Simulation summary

We ran DD-PBE0 on HSE06 geometries on a complex of aluminum replacing hafnium and niobium replacing hafnium (Al_Hf–Nb_Hf) in monoclinic HfO2 (P2_1/c, No. 14) (charge +1, spin 1/2, about C1 symmetry, nucleus: Nb with 7 O at 1.94 to 2.27 Å, part of the defect, 4.04 Å from the atom with the most spin) (remark: transition-metal guests' couplings missed their lab check; a lower, rearranged state exists) and found that its isotropic part of the ⁹³Nb hyperfine tensor is 0.96 MHz and its axial part (A∥ − A_iso)/2 of the niobium-93 hyperfine tensor is 0.36 MHz.